Calculated properties

gas-phase dissociative ionization e⁻ + SiCl(NMe2)3 → SiCl(NMe2)2 + NMe2⁺ (rearranged) + 2 e⁻ by B2GP-PLYP-D3(BJ)//ωB97X-D3(BJ) (remark: not checked against measurements) -> 0 K thermochemical threshold energy 9.93 eV
gas-phase ion-pair formation e⁻ + SbCl3(SMe2) → SbCl2(SMe2)⁺ + Cl⁻ + e⁻ by r2SCAN-D4//ωB97X-D3(BJ) (remark: not checked against measurements) -> 0 K thermochemical threshold energy 6.18 eV
dissociative attachment of a free electron to Si2Br6 (gas phase, products SiBr3SiBr2⁻ and Br), parent molecule: hexabromodisilane by CCSD(T)//ωB97X-D3(BJ) (remark: not checked against measurements) -> 0 K thermochemical threshold energy 0.42 eV
gas-phase electron-impact dissociative ionization of Y(iPr)Cl2 to YCl2 + iPr⁺ + 2 e⁻ by PBE0-D3(BJ)//ωB97X-D3(BJ) (remark: not checked against measurements) -> 0 K thermochemical threshold energy 9.87 eV
gas-phase dissociative electron attachment e⁻ + AsCl2(OiPr) → AsCl2⁻ + OiPr by ωB97M-V//ωB97X-D3(BJ) (remark: not checked against measurements; a ground state's spin is unsure) -> 0 K thermochemical threshold energy 1.47 eV
gas-phase dissociative ionization e⁻ + Pt(CO)2(CNMe) → Pt(CO)(CNMe) + CO⁺ + 2 e⁻, CNMe: methyl isocyanide by CCSD(T)//ωB97X-D3(BJ) (remark: not checked against measurements) -> 0 K thermochemical threshold energy 14.67 eV
the gas-phase ion-pair formation e⁻ + VCl3(NiPr2) → VCl2(NiPr2)⁺ (rearranged) + Cl⁻ + e⁻ by B2GP-PLYP-D3(BJ)//ωB97X-D3(BJ) (remark: not checked against measurements; spin-contaminated; a ground state's spin is unsure; an electronic state is unsure) -> 0 K thermochemical threshold energy 7.60 eV
gas-phase ion-pair formation e⁻ + PdF(acac) → Pd(acac)⁺ + F⁻ + e⁻, acac: acetylacetonato by ωB97M-V//ωB97X-D3(BJ) (remark: not checked against measurements) -> 0 K thermochemical threshold energy 7.75 eV
gas-phase dissociative ionization e⁻ + MgCp2(OH2) → MgCp(OH2) + Cp⁺ + 2 e⁻ by B2GP-PLYP-D3(BJ)//ωB97X-D3(BJ) (remark: not checked against measurements) -> 0 K thermochemical threshold energy 11.61 eV
the gas-phase dissociative electron attachment e⁻ + GaCl2(hfac) → GaCl(hfac)⁻ + Cl, hfac: hexafluoroacetylacetonato by B2GP-PLYP-D3(BJ)//ωB97X-D3(BJ) (remark: not checked against measurements) -> 0 K thermochemical threshold energy 1.26 eV
the gas-phase dissociative electron attachment e⁻ + Fe(C2Me2)(CO)4 → Fe(CO)4⁻ + MeC≡CMe, C2Me2: 2-butyne by ωB97M-V//ωB97X-D3(BJ) (remark: not checked against measurements; the double hybrid and the other functionals disagree) -> 0 K thermochemical threshold energy -0.94 eV
gas-phase dissociative ionization e⁻ + Ga(OH)(Me-amd)2 → Ga(OH)(Me-amd) + Me-amd⁺ (rearranged) + 2 e⁻, Me-amd: N,N'-dimethylacetamidinato by ωB97M-V//ωB97X-D3(BJ) (remark: not checked against measurements) -> 0 K thermochemical threshold energy 11.88 eV